With AM05, we obtain for intermetallic Sc2RuNi (space group P4/mmm) a formation enthalpy of -0.5 eV atom⁻¹.

Calculations on CdHgC4N4Se3S (space group P1) with DFT (r2SCAN) yield a formation enthalpy of 0.2 eV atom⁻¹.